Calculated properties

* SiO2(101) (α-cristobalite, 4.9 single silanols/nm²), reaction O-Si(OH)(OEt)2* + H2O → O-Si(OH)2(OEt)* + EtOH (co-reactant's ligand exchange; following O-H* + Si(OEt)4 → O-Si(OEt)3* + EtOH and then O-Si(OEt)3* + H2O → O-Si(OH)(OEt)2* + EtOH; the grafted Si is bonded to one O of the surface), lateral cell size 1.63 nm²: r²SCAN+rVV10 highest occupied level of the slab relative to the vacuum level after the reaction and removal of any gaseous product -7.18 eV, post-reaction slab LUMO (vs. vacuum, any volatile product removed) -1.27 eV, outward dipole of the supercell after the reaction and removal of any gaseous by-product, minus that of the pre-reaction surface 0.05 e Å